Simulation summary

Crystal, System, Functional, Remark, Log10 of the uptake rate on H-terminated Si(110) over that on HfO2 (550 °C)
"Si(110), with one H on each top Si atom versus amorphous HfO2 with 6.7 OH per nm²", "initial uptake of MoO2Cl2 with no inhibitor, precursor at 10 Pa", transition-state theory on rev-vdW-DF2//r2SCAN+rVV10 (no better than guessing on published processes), "this method missed its lab check on sticking probabilities; first steps on ideal surfaces, not a film's selectivity; one patch of a glass that a learned potential made; this approach missed its lab check on selectivity; uptake on H-terminated Si(110) is rough", -8.4